Calculated properties

Compound; Symmetry; Case; Method; Remark; Nitrogen-14 hyperfine interaction tensor eigenvalue closest to zero [MHz]; ¹⁴N A-tensor eigenvalue of intermediate magnitude [MHz]; Principal ¹⁴N hyperfine coupling constant of largest magnitude [MHz]; Part of the ¹⁴N hyperfine constant a_iso due to core-electron spin polarization [MHz]
aluminum nitride (AlN); -; Hf dopant on an Al site paired with an Y dopant on an Al site (Hf_{Al}–Y_{Al}), charge -1, spin 1, about Cs symmetry, nucleus: N with 3 Al at 1.86 to 1.88 Å, 1 Hf at 2.12 Å and 1 Y at 2.97 Å, 2.12 Å from the atom with the most spin; HSE06 hybrid DFT; -; 2.51; 4.99; 5.31; -0.95
h-BN; P63/mmc; C on B's site next to Si on B's site, at the measured lattice, charge +1, spin 1/2, about C1 symmetry, nucleus: N with 1 C at 1.34 Å, 1 B at 1.48 Å and 1 Si at 1.74 Å, 1.74 Å from the atom with the most spin; HSE06 hybrid DFT; -; 22.4; 22.9; 29.7; -1.28
β-silicon nitride; P6₃/m, no. 176; Hg dopant on a Si site (Hg_{Si}), charge 0, spin 1, about Cs symmetry, nucleus: N with 2 Si at 1.71 Å and 1 Hg at 2.16 Å, 3.15 Å from the atom with the most spin; HSE06 hybrid DFT; -; -4.97; -5.29; 37.3; -14.1
wurtzite GaN; P63mc; Al on Ga's site next to interstitial F, charge 0, spin 1/2, about Cs symmetry, nucleus: N with 4 Ga at 1.92 to 1.96 Å, 2.79 Å from the atom with the most spin, mean of 2 alike; HSE06 hybrid DFT; this charge is never the stable one; 1.00; 1.11; 4.59; -0.90